Calculated properties

| Formula | Space group | Case | Functional | Remark | Result |
|---|---|---|---|---|---|
| C1 N2 Ta2 Zr1 | Pm | with the lattice vectors of Ta₂NbCN₂ | PBE | - | mean density of states in a window of roughly ±0.2 eV centred on E_F 0.429 states/eV per atom |
| O3 Ti1 Y1 | Pm-3m | - | PBEsol | - | mean density of states in a window of roughly ±0.2 eV centred on E_F 0.385 states/eV per atom |
| C1 Ge1 Si4 | P3m1 | - | LDA | - | mean density of states in a window of roughly ±0.2 eV centred on E_F 0.134 states/eV per atom |
| CuGaO2 | P3m1 | - | LDA+U | - | mean density of states in a window of roughly ±0.2 eV centred on E_F 0.289 states/eV per atom; average band velocity magnitude at E_F 1.564 10⁵ m/s; electron spin polarization in an energy window around E_F -38.29 %; maximum local spin moment 0.108 μB |
| T′-phase La₂CuO₄ | - | - | PBE | doubtful | mean density of states in a window of roughly ±0.2 eV centred on E_F 0.118 states/eV per atom |
| Zr2InC MAX phase | P63/mmc | - | r2SCAN | - | mean density of states in a window of roughly ±0.2 eV centred on E_F 0.262 states/eV per atom |
| Si6 Ta1 Ti1 V1 | P2 | +2% (100) biaxial strain | optB86b-vdW | - | mean density of states in a window of roughly ±0.2 eV centred on E_F 0.320 states/eV per atom |
| ordered Pb₂Si₀.₅Ge₂.₅ | Imm2 | - | r2SCAN | - | mean density of states in a window of roughly ±0.2 eV centred on E_F 0.137 states/eV per atom |
| Co2 Ru1 Ta1 | P4/mmm | - | LAK | - | mean density of states in a window of roughly ±0.2 eV centred on E_F 0.844 states/eV per atom; average band velocity magnitude at E_F 3.373 10⁵ m/s |
| gamma-TiAl | P4/mmm | +1% uniaxial strain along [100] | PBE | - | mean density of states in a window of roughly ±0.2 eV centred on E_F 0.908 states/eV per atom; average band velocity magnitude at E_F 3.685 10⁵ m/s; E_strained − E_unstrained 0.905 meV/atom; applied uniaxial stress (σ > 0 for tension) 1.542 GPa |
| Ag1 Co2 Ni1 | P4/mmm | - | PBE | - | mean density of states in a window of roughly ±0.2 eV centred on E_F 1.411 states/eV per atom; average band velocity magnitude at E_F 2.398 10⁵ m/s; electron spin polarization in an energy window around E_F -78.63 %; maximum local spin moment 1.778 μB; orientationally averaged unscreened plasma frequency 6.179 eV; unscreened plasma energy in the basal plane 6.046 eV |
| Sb4As3I3 | Cm | - | LDA | - | mean density of states in a window of roughly ±0.2 eV centred on E_F 0.153 states/eV per atom |